Calculated properties

crystal, symmetry, case, functional, remark, result, experimental value
TlSrO3, "Pm-3m, #221", with the lattice vectors of BaTlO3, rMGGAC, -, DOS within ~0.2 eV of E_F 0.361 states/eV per atom, -
1T-NbSe2, P-3m1, +1.2% uniaxial strain along [1-100], r²SCAN+D3(BJ), -, "DOS within ~0.2 eV of E_F 0.609 states/eV per atom; mean Fermi speed 4.490 10⁵ m/s; strain energy 1.177 meV/atom; σ (uniaxial, tension positive) 1.427 GPa", -
WCrNi, Imma, +1% biaxial strain in the (010) plane, DFT (r2SCAN), -, DOS within ~0.2 eV of E_F 1.107 states/eV per atom; strain energy 3.077 meV/atom; avg. in-plane stress (+ = tension) 4.009 GPa, -
B1-MoN, Fm-3m, -, WC, -, DOS within ~0.2 eV of E_F 0.865 states/eV per atom; mean Fermi speed 5.902 10⁵ m/s, -
HgPb3Se4, "P4/mmm, #123", -, r²SCAN+rVV10, -, DOS within ~0.2 eV of E_F 0.111 states/eV per atom, -
Ag4AuNi, "P4/mmm, #123", -, DFT (r2SCAN), -, DOS within ~0.2 eV of E_F 0.477 states/eV per atom, -
Fe4EuCaSi4, "Cmmm, #65", "(010) biaxial strain, ε = -1%", DFT (r2SCAN), doubtful: it relaxed to a cell whose proportions differ from the given one's by over 8%, DOS within ~0.2 eV of E_F 0.613 states/eV per atom; spin polarisation of the electronic states near the Fermi level 57.91 %; maximum spin magnetic moment on a single atom 6.658 μB; strain energy 1.850 meV/atom; avg. in-plane stress (+ = tension) -2.021 GPa, -
FeSi-type manganese silicide, -, -, vdW-DF-C09, -, DOS within ~0.2 eV of E_F 0.713 states/eV per atom; spin polarisation of the electronic states near the Fermi level -40.77 %; maximum spin magnetic moment on a single atom 1.017 μB, "ordered moment 0.4 μB (cubic B20, for Mn, helimagnetic ordered state)"